At the HSE06 + one-dimensional multiphonon theory level, a B-on-Ga substitution neighboring a vacancy on the As sublattice (B_Ga–V_As) in cubic gallium monoarsenide (total spin moment of 0 μB in the +1 charge state and 1 μB in the 0 charge state, with a metastable structure in the 0 charge state) (remark: from an extrapolated curve; other routes probably dominate; such values missed their lab check badly, and real capture can be far faster) shows a hole capture cross-section σp at 300 K via direct multiphonon emission, defect charge q = 0 before capture of 1.5e-22 cm², a hole capture cross-section σp at 450 K via direct multiphonon emission, defect charge q = 0 before capture of 8.7e-21 cm², a direct multiphonon hole capture coefficient at 300 K for the defect in charge state 0 of 2.3e-15 cm³/s and an Ea(σp) near 300 K, q = 0 before capture of 0.26 eV.

At the HSE06 + one-dimensional multiphonon theory level, Rh on Ga's site in β-Ga2O3 (space group C2/m) (on the Ga site with 6 O neighbours at a mean 2.00 Å, net spin 2 μB at charge +2 and 1 μB at charge +1) (remark: the host also self-traps holes; the repulsion is overstated; such values missed their lab check badly, and real capture can be far faster) shows a hole capture cross-section σp at 300 K via direct multiphonon emission, defect charge q = +1 before capture of 6.1e-22 cm², a hole capture cross-section σp at 150 K via direct multiphonon emission, defect charge q = +1 before capture of 1.7e-23 cm², a hole capture cross-section σp at 450 K via direct multiphonon emission, defect charge q = +1 before capture of 3.4e-21 cm², a direct multiphonon hole capture coefficient at 300 K for the defect in charge state +1 of 3.7e-15 cm³/s and an Ea(σp) near 300 K, q = +1 before capture of 0.12 eV.